Calculated properties

Sr2PdCu3Sn4 [C222], La substitutional on Sr (La_{Sr}), substitution level 1/6 | DFT-r2SCAN | lattice constant a 6.444 Å | lattice constant b 6.466 Å | lattice constant c 10.71 Å | mean distance from the doped site to its 18 nearest neighbours 3.546 Å | change in volume per atom -0.569 %